Simulation summary

amorphous phase of InGaZnO₄ (3 K/ps quench), In atom (bonded to 6 O; 3.14 Å from the defect) at interstitial H (charge -1; as a hydroxyl; nearest metals Ga at 2.4 Å, Ga at 2.4 Å, In at 2.6 Å, In at 2.7 Å and In at 2.9 Å); LAK on r2SCAN geometries (remark: such values missed their lab check, which had only other elements; a learned potential made the glass; metals trap two of the electrons, and in HSE06 such forms are almost never as stable as charge +1); quadrupole coupling C_Q of ¹¹⁵In: 183 MHz